Task: estimate the ωB97M-V//r2SCAN+rVV10 result for the reaction Ru(tmm)(CO)3 → Ru(tmm)(CO)2* + CO (Ru(tmm)(CO)3 = tricarbonyl(trimethylenemethane)ruthenium) on H-capped germanium (100)-(2×1) surface, one H on each atom of the dimers (slab cell with a surface area of 1.28 nm²) (remark: r2SCAN+rVV10 missed its lab check on barriers).
Answer: activation energy Ea referenced to the adsorbed state 1.59 eV and TS energy relative to separated reactants 1.07 eV

Task: estimate the r2SCAN+rVV10 result for bis(ethylcyclopentadienyl)ruthenium adsorbed on a full inhibitor layer of (dimethylamino)trimethylsilane (bound by SiMe3(NMe2) + H* → SiC3H9* + C2H7N; 3.1 per nm²), less one molecule per cell, on hydroxylated (-111) surface of monoclinic HfO2 with terminal and bridging OH coverages of 2.3 and 2.3 nm⁻², respectively (slab cell with a surface area of 1.31 nm²) (remark: not checked against measurements; the reference layer relaxed to a lower form).
Answer: energy change on adsorption of the intact molecule (negative if bound) -0.71 eV

Task: estimate the transition-state theory on optB88-vdW//r2SCAN+rVV10 result for the reaction HfCp(OMe)3 → Hf(C5H5)(OMe)2* + OMe* (HfCp(OMe)3 = (cyclopentadienyl)trimethoxohafnium) at a full inhibitor layer of acetic acid (bound by AcOH → C2H3O2* + ½ H2; 6.7 per nm²), less one molecule per cell, on clean Cu(111) surface (in-plane cell area 1.48 nm², pressure of the gas 10 Pa) (remark: not checked against measurements; the inhibitors move aside, over an unknown barrier; the product can fall back, so it assumes a further step that takes 1 s; with estimated vibrations).
Answer: lg(r_net / s⁻¹) per site, competing pathways excluded, T = 150 °C -6.7, lg(r_net / s⁻¹) per site, competing pathways excluded, T = 250 °C -8.4 and lg(r_net / s⁻¹) per site, competing pathways excluded, T = 350 °C -9.7

Q: What does transition-state theory on rev-vdW-DF2//r2SCAN+rVV10 give for the reaction Ru(PhEt)(Et-chd) → Ru(PhEt)* + Et-chd (Ru(PhEt)(Et-chd) = (1-ethyl-1,4-cyclohexadiene)(ethylbenzene)ruthenium) on amorphous Al2O3 with no terminating surface groups (in-plane cell area 1.11 nm², pressure of the gas 10 Pa) (remark: this method missed its lab check on sticking probabilities; a higher saddle may lie on the way; a lower path may exist; crowded by its periodic images; includes a rearrangement of the surface; one patch of a glass that a learned potential made; the saddle may be that of another motion)?
A: The lg(r_net / s⁻¹) per site, competing pathways excluded, T = 150 °C is -7.9, the lg(r_net / s⁻¹) per site, competing pathways excluded, T = 250 °C is -3.6, the lg(r_net / s⁻¹) per site, competing pathways excluded, T = 350 °C is -2.4 and the lg(r_net / s⁻¹) per site, competing pathways excluded, T = 450 °C is -2.0.